First-principles data

Compound	Case	Functional	Remark	Axial nickel-61 hyperfine coupling constant b (convention A∥ = a + 2b) [MHz]
cubic yttrium sesquioxide	Ni_Y center, charge -1, spin 1, on the Y site with 6 O at a mean 2.28 Å, about S6 symmetry, nucleus: Ni with 6 O at 2.24 Å, part of the defect and with the most spin	DD-PBE0 on HSE06 geometries	transition-metal guests' couplings missed their lab check; the orbital term is left out, and may be large	8.43